[DFT-HSE06] Te_P in free-standing monolayer phosphorene (remark: such sites, shapes and spins missed their lab check): net spin moment (charge -1) = 0.0 μB, distance from the Te atom to its nearest neighbour, P (charge -1) = 2.48 Å, Bader charge of the Te atom (charge -1) = 0.17 e
[DFT-HSE06] interstitial C near the interface of SiO2 on the polar faces of 4H-SiC, 2.4 Å into the 4H-SiC from interface 2, the C face, (000-1), of 4H-SiC against SiO2, bonded to 2 C at charge +2, bonded to 2 C + 2 Si at charge -2 (remark: one site in one model): net spin moment (charge state -2) = 0.00 μB, length of the C atom's shortest bond, to C (charge state -2) = 1.527 Å, intrinsic atomic orbital (IAO) charge of the C atom (charge state -2) = -0.68 e
[DFT-HSE06] V_O–2F complex near the interface of a-Al2O3 on a-InGaZnO4, in the amorphous InGaZnO4, 6.6 Å away from interface 2 (remark: one site in one model): net spin moment (charge state 0) = 0.00 μB
[DFT-HSE06] O vacancy in the vicinity of the a-InGaZn4O7/a-HfO2 interface, interface 2, depth 0.9 Å into a-InGaZn4O7, CN(Hf) = 1, CN(In) = 1, CN(Zn) = 2 (remark: one site in one model): net spin moment (charge state +1) = 1 μB, shortest distance across the vacancy, Zn-In (charge state +1) = 3.08 Å, largest Hirshfeld spin of one atom, on In (charge state +1) = 0.30 μB
[DFT-HSE06] an O vacancy near the interface of amorphous HfO2 on amorphous InGa3Zn2O8, 0.7 Å into the amorphous InGa3Zn2O8 from interface 2, at a site bonded to 1 Ga + 1 Hf + 1 Zn (remark: one site in one model): net spin moment (charge state +2) = 0.00 μB, shortest distance across the vacancy, Zn-Hf (charge state +2) = 3.27 Å
[DFT-HSE06] H-decorated O vacancy near the interface of amorphous HfO2 on amorphous In3GaZn2O8, in the amorphous In3GaZn2O8, 0.5 Å away from interface 2 (remark: one site in one model): net spin moment (charge state +1) = 0.00 μB, length of the H atom's shortest bond, to Zn (charge state +1) = 1.672 Å, intrinsic atomic orbital (IAO) charge of the H atom (charge state +1) = -0.42 e
[DFT-HSE06] O vacancy near the interface of monoclinic-phase ZrO2(001) on an amorphous SiO2 layer, at a depth of 0.6 Å in amorphous SiO2 from interface 1, with 1 Si and 1 Zr nearest neighbors (remark: one site in one model): net spin moment (charge state +1) = 1 μB, shortest distance across the vacancy, Si-Zr (charge state +1) = 4.39 Å, largest Hirshfeld spin of one atom, on Zr (charge state +1) = 0.45 μB
[DFT-HSE06] an adatom of Pt on free-standing monolayer 2H-MoSe2 (remark: such sites, shapes and spins missed their lab check): net spin moment (charge +1) = 1 μB, distance from the Pt atom to its nearest neighbour, Se (charge +1) = 2.40 Å, height of the Pt atom above the sheet's outer atomic plane (charge +1) = 1.26 Å, Bader charge of the Pt atom (charge +1) = -0.02 e, net spin moment (charge 0) = 0.0 μB, distance from the Pt atom to its nearest neighbour, Se (charge 0) = 2.40 Å